First-principles data

When the (013) surface of Sc₃CoSb₂ (Pnma) is calculated with r2SCAN meta-GGA, the E_surf is 1.02 J/m2. When Rb₃ScBr₆ (P2₁/c) is calculated with HSE06 hybrid DFT, the theoretical smallest direct gap is 4.61 eV and the theoretical band gap in the presence of spin-orbit coupling is 4.57 eV.